Formula  Space group  System  Functional  Remark  m$_{e}$* [m_e]
VS2H  R3m  -  rMS-RPBEl  -  0.96
HfSSe  No. 12  under 1.5 GPa  rev-vdW-DF2  -  0.46
cubic perovskite BaO$_{3}$Si  -  -  r²SCAN  -  0.25
Te$_{2}$W  No. 187  -1.5% biaxial strain parallel to (0001)  r²SCAN  -  0.44
COSe  No. 160  +1.5% biaxial strain parallel to (10-10)  GLLB-SC  doubtful  3.11
tetragonal HfO$_{3}$Sr  -  +1.5% uniaxial strain parallel to [110]  SCAN+rVV10  -  0.60
Ba$_{3}$GeTe$_{4}$  No. 123  -  LDA  -  0.19
CO$_{2}$  No. 60  -  r²SCAN+rVV10  -  0.71
Ba$_{2}$OPSbZn$_{2}$  No. 8  constrained to the Ba$_{2}$Zn$_{2}$PAsO lattice  HSE06  -  0.26
Al$_{2}$O$_{7}$Si$_{2}$  No. 14  -  LDA  -  0.43
Cs2ScI5  P4/mmm  -0.75% uniaxial strain along [001]  LAK  doubtful  2.65
As$_{3}$Cd$_{2}$CsMg$_{2}$  No. 99  -  rSCAN  -  0.28
K2Ge2Se5  P21/c  -  r²SCAN  -  0.45
BaHMgSb  No. 129  -  PBEsol+D3  doubtful  0.29
Bi$_{4}$CoRh$_{3}$S$_{4}$  No. 146  -  PBEsol  doubtful: the gap is so narrow that the bands may be inverted  0.56
Ge$_{2}$I$_{6}$Mg  No. 12  -  rev-vdW-DF2  -  0.40
Cd$_{3}$MgSe$_{3}$Te  No. 160  -  HSE06  -  0.14
InGaSSe  -  sheet, +0.75% biaxial strain in its plane  PBEsol  -  0.30
C20H8N2S4  P21  at 1.5 GPa  rVV10  doubtful  7.71
Al$_{5}$Sb$_{3}$Se$_{3}$  No. 25  -  r²SCAN  -  0.25
C$_{7}$H$_{5}$Br$_{2}$NO$_{2}$  No. 2  -1% uniaxial strain parallel to [010]  HSE06+D3(BJ)  doubtful  4.92
Br$_{5}$Cs$_{2}$OTa  No. 107  -  TASK  doubtful  1.90
C$_{6}$H$_{4}$BCl$_{3}$N$_{2}$Se  No. 12  under 3 GPa  r²SCAN+rVV10  -  2.39
In$_{3}$La$_{2}$S$_{6}$Y  No. 12  -  PBEsol  -  0.74
Nb$_{2}$O$_{10}$TaV  No. 8  under 8 GPa  r²SCAN  doubtful  0.87
Ca6HfS8  Fm-3m  +3% uniaxial strain along [111]  WC  -  0.53
TiPt2S3Se3  R3  -  PBEsol  -  1.37
rhombohedral S  R-3  -  r²SCAN  -  1.32
Mg$_{3}$O$_{6}$Sn$_{2}$Zn  No. 99  under 3 GPa  LDA  -  0.32
Ga2AlP3  Cm  -  GLLB-SC  doubtful  0.30
GaO$_{3}$Sb  No. 62  constrained to the SbInO$_{3}$ lattice  PBEsol  -  1.14
Al$_{2}$Ge$_{2}$O$_{7}$  No. 96  -  vdW-DF-cx  -  0.34